Calculated properties

When rhombohedral InGaZnO₄ (R3m) with P substituting for 11.1% of the Zn (1.4×10²¹ dopants per cm³) (crystal with Ga and Zn in separate layers, periodic array of neutral dopants, at the undoped r2SCAN lattice, lowest competing form, site symmetry m) is calculated with DFT-r2SCAN (remark: not checked against measurements), the energy relative to the preferred form with site symmetry m is 0.06 eV, the ⟨dNN⟩ around P is 1.561 angstrom, the distance from P to its closest neighboring atom is 1.553 angstrom, the maximum nearest-neighbor (NN) distance d_max of P is 1.583 angstrom and the P off-center displacement is 0.23 angstrom. We ran HSE06 on r²SCAN geometries on an O atom (bonded to 2 In and 2 Ga; 3.50 Å from the defect) at interstitial H (charge -1; as a hydroxyl; nearest metals Ga at 2.5 Å, In at 2.7 Å, In at 2.8 Å, In at 3.0 Å and In at 3.1 Å) in amorphous In-Ga oxide (In:Ga = 2:1) (remark: such values missed their lab check; a learned potential made the glass; it may ionize in a larger cell; metals trap two of the electrons, and in HSE06 such forms are almost never as stable as charge +1; includes a lasting rearrangement of the glass) and found that its ¹⁷O NMR quadrupolar coupling parameter C_Q is -2.16 MHz. When the SiH₃F–NiSi(010) adsorption system (nickel/silicon surface termination, Miller indices in the b < a < c setting) is calculated with optB88-vdW//rev-vdW-DF2 (remark: the same calculation in rev-vdW-DF2 missed its lab check on binding energies), the G_ads (harmonic), 10 Pa, 200 °C is 0.43 eV, the G_ads (harmonic), 10 Pa, 300 °C is 0.67 eV and the G_ads (harmonic), 10 Pa, 400 °C is 0.92 eV. We ran PW6B95-D3(BJ)//ωB97X-D3(BJ) on the pre-reaction complex of the gas-phase oxidative addition IrH(CO)₃ + CH₃CH₂I → IrH(C₂H₅)I(CO)₃ (singlet state) (remark: not checked against measurements) and found that its enthalpy relative to the separated reactants at 298 K is -30.0 kJ/mol. We ran RPBE//rev-vdW-DF2 on SiH₃CH₃* splitting into CH₃* and SiH₃* on the (112) facet of tetragonal MoSi₂, Si-terminated, with 4.0 N(CH₃)₂ per nm² preadsorbed (cell cross-section 1.24 nm^2) (remark: the barrier may be too low, as DFT didn't follow the whole path; the reactant is unbound in this method, so this means little) and found that its ETS − EIS, with the adsorbed reactant as initial state is 2.24 eV. We ran r²SCAN on HSE06 geometries on La on Hf's site in HfO2 (Pca21) (charge +1, spin 1, about C1 symmetry, nucleus: Hf with 7 O at 2.02 to 2.23 Å, 2.19 Å from the atom with the most spin) (remark: a lower, rearranged state exists; the defect's images may have set the spin's place; the electron may be partly the host's own; the isotropic part lacks core polarization) and found that its A_iso(¹⁷⁷Hf) is -10.8 MHz and its ¹⁷⁷Hf dipolar HFC A_dip (A∥ = A_iso + 2A_dip) is -0.33 MHz. When copper substituting for yttrium in cubic Y₂O₃ (Ia-3) (charge +1, spin 1/2, on the Y site with 6 O at a mean 2.28 Å, about C1 symmetry, nucleus: Y with 6 O at 2.21 to 2.37 Å, 2.37 Å from the atom with the most spin) is calculated with DFT-HSE06 (remark: hardly checked against measurements for such a metal; the isotropic part lacks core polarization), the smallest-magnitude principal value of the ⁸⁹Y hyperfine tensor is 4.78 MHz, the ⁸⁹Y hyperfine A-tensor eigenvalue of second-largest magnitude is 4.84 MHz and the largest-magnitude principal value of the ⁸⁹Y hyperfine tensor is 5.38 MHz. When the elementary step Al(CH₃)F₂* → AlF₂* + CH₃* on RuAl(110) with mixed Al/Ru termination is calculated with rev-vdW-DF2 (remark: this method missed its lab check), the ETS − EIS, with the adsorbed reactant as initial state is 0.01 eV and the transition-state energy referenced to the vapour-phase reactant is -1.69 eV.